Computed values

Task: estimate the r2SCAN on HSE06 geometries result for a nearest-neighbor F_O–Sc_Hf pair in polar orthorhombic HfO₂ in Pca2₁ (charge +1, spin 1/2, on the O site with 3 Hf at a mean 2.10 Å, about C1 symmetry, nucleus: O with 2 Hf at 2.14 to 2.24 Å and 1 Sc at 2.27 Å, with the most spin) (remark: a lower, rearranged state exists; the electron may be partly the host's own; in a test radical the isotropic part was over 25% off the all-electron value).
Answer: ¹⁷O Fermi contact term -86.0 MHz and uniaxial hyperfine constant b of the oxygen-17 nucleus (A∥ = a + 2b) -106 MHz